Computed values

Q: What does LDA give for yttrium on the tin site (YSn) in orthorhombic SnCa2O4 (space group Pbam, No. 55) (1 in 4) (remark: doubtful: it includes the strain energy of another functional's geometry)?
A: The substitutional energy is -2.12 eV.

Task: estimate the PBEsol+D3 result for silicon on the arsenic site (SiAs) in tetragonal In4P2AsSb (space group I-42m, No. 121) (1 in 4) (remark: doubtful: it includes the strain energy of another functional's geometry).
Answer: substitutional energy 1.33 eV

Q: What does SevenNet-l3i5 (machine-learned potential) give for niobium on the sulfur site (NbS) in rhombohedral MgBaS2O8 (space group R-3, No. 148) (1 in 8)?
A: The substitutional energy is -0.71 eV.

Task: estimate the PBEsol result for cobalt on the titanium site (CoTi) in AlTi2N MAX phase (1 in 16).
Answer: substitutional energy 2.70 eV

Q: What does HSE06 give for silver on the nickel site (AgNi) in trigonal Ni2ScB (space group P3212, No. 153) (1 in 18) (remark: doubtful: it includes the strain energy of another functional's geometry)?
A: The substitutional energy is 1.69 eV.

Q: What does LDA give for bismuth on the iron site (BiFe) (site 1 of 2) in α-MoFeO4 (1 in 4) (remark: doubtful: it includes the strain energy of another functional's geometry)?
A: The substitutional energy is 2.07 eV.

Q: What does HSE06 give for ruthenium on the cobalt site (RuCo) in tetragonal Sn2Co (space group I4/mcm, No. 140) (1 in 8)?
A: The substitutional energy is -1.28 eV.

Q: What does PBEsol give for cadmium on the copper site (Cd_Cu) in cubic V4Cu3NaO12 (space group Im-3, No. 204) (1 in 6) (remark: doubtful: the cells may differ in a second way, such as a distortion that only some of them made, so their differences needn't come from the stated change)?
A: The substitutional energy is -0.53 eV.

Task: estimate the PBEsol result for cadmium on the scandium site (CdSc) in tetragonal InHfSc2 (space group P4/mmm, No. 123) (1 in 16).
Answer: substitutional energy 0.26 eV

Q: What does OFR2 give for Mo substituting for Nb (3-fold site) in NbN (space group P-62m) (1 in 18) (remark: doubtful: it includes the strain energy of another functional's geometry)?
A: The substitutional energy is 1.57 eV.

Task: estimate the r²SCAN result for phosphorus on the oxygen site (PO) in orthorhombic ScCaAsO (space group Pmma, No. 51) (1 in 8).
Answer: substitutional energy 6.90 eV

Task: estimate the LDA result for Al substituting for In in CuInBrI3 (space group P1) (1 in 5) (remark: doubtful: it includes the strain energy of another functional's geometry).
Answer: substitutional energy -0.95 eV

Task: estimate the PET-OMat-S (machine-learned potential) result for silicon on the carbon site (SiC) (site 2 of 2) in tetragonal W4C3 (space group I4/mmm, No. 139) (1 in 15).
Answer: substitutional energy 2.41 eV

Task: estimate the HSE06 result for bromine on the sulfur site (BrS) (next to 3 Mo) in rhombohedral MoWS2Te2 (space group R3m, No. 160) (1 in 8) (remark: doubtful: it includes the strain energy of another functional's geometry).
Answer: substitutional energy 1.24 eV

Task: estimate the SevenNet-0 (machine-learned potential) result for tellurium on the antimony site (TeSb) (next to 4 Ga) in trigonal AlGa2Sb3 (space group P31m, No. 157) (1 in 18).
Answer: substitutional energy -0.31 eV

Task: estimate the PBEsol result for germanium on the aluminum site (GeAl) in gamma-AlTi (1 in 16).
Answer: substitutional energy -0.42 eV

Task: estimate the HSE06 result for chlorine on the fluorine site (ClF) (next to 1 Sn) in rhombohedral SnPbRb2F6 (space group R3, No. 146) (1 in 24).
Answer: substitutional energy 1.73 eV

Task: estimate the SevenNet-l3i5+D3(BJ) (machine-learned potential) result for zirconium on the niobium site (ZrNb) in trigonal Nb6Mg3O11 (space group P-3m1, No. 164) (1 in 12).
Answer: substitutional energy -1.30 eV

Task: estimate the MACE-MPA-0 (machine-learned potential) result for In substituting for Ga (next to 1 As and 3 P) in Ga3P2As (space group P63mc) (1 in 24).
Answer: substitutional energy 0.44 eV

Task: estimate the HSE06 result for cadmium on the calcium site (CdCa) in cubic Ga2CaO4 (space group Fd-3m, No. 227) (1 in 4) (remark: doubtful: it includes the strain energy of another functional's geometry).
Answer: substitutional energy 3.45 eV

Task: estimate the r2SCAN+D3(BJ)-ATM result for mercury on the indium site (HgIn) in rhombohedral Al6InSb7 (space group R3m, No. 160) (1 in 4).
Answer: substitutional energy 0.89 eV

Task: estimate the PBEsol result for Hg substituting for Al (site 3 of 3) in InGaAl3Sb5 (space group P1) (1 in 9) (remark: doubtful).
Answer: substitutional energy 0.72 eV

Q: What does r2SCAN+D3(BJ) give for sulfur on the tellurium site (STe) in rhombohedral Y8GeTe3Se3 (space group R-3m, No. 166) (1 in 6) (remark: doubtful: it includes the strain energy of another functional's geometry)?
A: The substitutional energy is -1.42 eV.

Task: estimate the LDA result for lithium on the mercury site (LiHg) in tetragonal InHg2AgTe4 (space group I-42m, No. 121) (1 in 8) (remark: doubtful: it includes the strain energy of another functional's geometry).
Answer: substitutional energy -0.99 eV

Q: What does PBEsol give for antimony on the lead site (SbPb) in trigonal Sn2PbS3 (space group P-3m1, No. 164) (1 in 4) (remark: doubtful)?
A: The substitutional energy is 1.30 eV.

Task: estimate the PET-MAD-S 1.6 (machine-learned potential) result for gold on the silver site (AuAg) (site 3 of 3) in tetragonal Al3ZnAg4Ca2 (space group P-4m2, No. 115) (1 in 16).
Answer: substitutional energy -1.19 eV

Q: What does r²SCAN give for cadmium on the indium site (CdIn) (site 5 of 6) in monoclinic Al2In6P5Sb3 (space group Pm, No. 6) (1 in 12)?
A: The substitutional energy is 0.35 eV.

Task: estimate the PET-MAD-S 1.6 (machine-learned potential) result for Al substituting for Zn (next to 8 Ca) in Ca6AuZn5 (space group C2/m) (1 in 15).
Answer: substitutional energy 0.07 eV

Task: estimate the HSE06 result for indium on the zirconium site (InZr) (6-fold site) in hexagonal ZrO (1 in 18).
Answer: substitutional energy 4.56 eV

Q: What does PBEsol give for nickel on the zinc site (NiZn) in hexagonal GaZnSr (space group P63/mmc, No. 194) (1 in 8)?
A: The substitutional energy is 0.33 eV.

Q: What does LDA give for phosphorus on the antimony site (PSb) in orthorhombic Al4As3Sb (space group Amm2, No. 38) (1 in 4) (remark: doubtful: it includes the strain energy of another functional's geometry)?
A: The substitutional energy is -1.04 eV.

Q: What does PBEsol give for titanium on the yttrium site (TiY) (next to 12 Si) in hexagonal PtY2Si3 (space group P6/mmm, No. 191) (1 in 8) (remark: doubtful)?
A: The substitutional energy is 2.10 eV.